Calculated properties

Within LDA, ordered Mg₀.₅Zn₀.₅O (space group No. 156) (+2% biaxial strain in (0001), no Poisson relaxation) is found to have a mean distance to the closest neighbouring atom of 1.980 angstrom, a shortest Zn nearest-neighbour distance of 1.980 angstrom and a maximum first-shell Zn–neighbour separation r_max of 1.993 angstrom.